First-principles data

Task: estimate the PBEsol result for SnPb3Se2Te2 (Fmm2).
Answer: calculated energy band gap 0.0 eV

Q: What does PBEsol give for CuAg3O4 (Fmmm)?
A: The v_L (polycrystal) is 4.543 km/s, the shear sound speed (polycrystalline) is 1.344 km/s and the θ_D^el is 192.2 K.

Q: What does optB86b-vdW give for a freestanding sheet of GeBi2S4 (#166) (1 ML)?
A: The calculated energy band gap is 0.9 eV.

Q: What does PET-OMat-S (machine-learned potential) give for As substituting for Ti in C15 TiCo2 (Fd-3m) (1 in 8)?
A: The substitution energy E_sub is 1.2 eV.

Q: What does rVV10 give for the point defect Vac_Pt^× (site 1 of 2) in HfPt4Se10 (#164) (periodic cell with 45 atoms)?
A: The average DOS within approximately ±0.4 eV of the Fermi level is 0.302 states/eV per atom.

Task: estimate the r2SCAN result for the point defect Vac_Rh^× (next to 8 Pt and 4 Rh) in Rh3Pt5 (#5) (periodic cell with 32 atoms).
Answer: average DOS within approximately ±0.4 eV of the Fermi level 1.457 states/eV per atom

Task: estimate the HSE06 result for the (010) face of ScCoTiSi2 (#12) (3.9 Å slab).
Answer: calculated energy band gap 0.0 eV

Task: estimate the r²SCAN-L result for a neutral Ge-on-P antisite in IrGeP (Pmn21) (24-atom cell).
Answer: calculated occupied-unoccupied gap 0.000 eV

Q: What does PBEsol give for CoPtNi2Si5 (#156)?
A: The single-crystal elastic constant C33 is 238.3 GPa, the single-crystal elastic constant C44 is 59.99 GPa, the VRH Poisson's ratio is 0.375, the v_L (polycrystal) is 5.779 km/s, the shear sound speed (polycrystalline) is 2.587 km/s and the θ_D^el is 367.1 K.

Q: What does r2SCAN give for Pd3AgCu2Au2In4 (#156)?
A: The average DOS within approximately ±0.4 eV of the Fermi level is 0.307 states/eV per atom.

Task: estimate the r2SCAN result for the point defect Vac_Ca^× in ordered Sr0.5Ca0.5Ga2 (#216) (periodic cell with 48 atoms) (remark: doubtful).
Answer: average DOS within approximately ±0.4 eV of the Fermi level 0.497 states/eV per atom

Q: What does r2SCAN give for ordered Cd0.25Zn0.75Te (#1)?
A: The calculated widest band gap in the vicinity of the Fermi level is 1.489 eV and the calculated occupied-unoccupied gap is 1.489 eV.